First-principles data

| formula | space group | system | theory | result |
|---|---|---|---|---|
| Ho2SiO5 | P21/c | - | r²SCAN | energy of formation -3.7 eV per atom |
| TlTeF5 | Pnma | - | r2SCAN+rVV10 | isochoric specific heat at 298 K 0.357 J/(g K) |
| Sr3Al2Ge2 | Immm | - | r²SCAN | percent change of axes for 1 percent of volume (a) 0.27; percent change of axes for 1 percent of volume (b) 0.41; percent change of axes for 1 percent of volume (c) 0.32 |
| PdAuTeO6 | C2/c | at 300 K | r²SCAN | median free path (heat carriers) 53 nm; median speed (heat carriers) 2.4 km/s; median lifetime (heat carriers) 24 ps |
| CoTi2O2(PO4)2 | P21/c | - | r2SCAN+U | rms displacement at 298 K (Co, a) 0.082 Å; rms displacement at 298 K (Co, b) 0.071 Å; rms displacement at 298 K (Co, c) 0.082 Å; rms displacement at 298 K (Ti, a) 0.063 Å; rms displacement at 298 K (Ti, b) 0.068 Å; rms displacement at 298 K (Ti, c) 0.064 Å |
| ilmenite-type TlSbO3 | R-3 | - | r2SCAN+rVV10 | highest mode slope 3.8 cm-1/GPa; highest mode Gruneisen parameter 0.15; least Gruneisen parameter of modes from 50 cm-1 -0.31; bulk modulus 26 GPa |
| InGaN2 | I-42d | at 600 K | r²SCAN | cubic forces at classical thermal displacements percent of harmonic 22; four phonon percent of heat carrying phonons scattering 10; tunnelling percent of conductivity 1 |
| ScGaO3 | C2/c | at 300 K | r²SCAN | frequency below which heat is carried (50%) 72 cm-1; frequency below which heat is carried (90%) 188 cm-1 |